Formula, Space group, Functional, Energy relative to the I-4 order [meV/atom]
orthorhombic AlGaIn2N4, "Aem2, no. 39", GGA-PBE, 8.344
triclinic ZnGa2S4 (zinc thiogallate), "P1, no. 1", PET-MAD-S 1.6 (machine-learned potential), 20.65